DFT results

[DFT-PBEsol] orthorhombic AgCuS [Pnma], (010) slab, 7.9-Å-thick slab: ionization energy = 5.50 eV
[DFT (LDA)] rhombohedral Nb2WV3C3 [R3] (remark: doubtful: the average over energy may be far from the value at the Fermi level itself, and can even change the other way): DOS near EF (about ±0.4 eV) = 0.529 states/eV per atom
[rev-vdW-DF2] orthorhombic NbWS4 [Pmma], ultrathin sheet, 2 ML: DOS near EF (about ±0.2 eV) = 0.493 states/eV per atom
[DFT-PBEsol] Bi2O2IBr [Pmn21]: polycrystalline longitudinal sound velocity = 2.686 km/s, aggregate shear-wave velocity VS = 1.474 km/s, Debye temperature from elastic constants = 171.3 K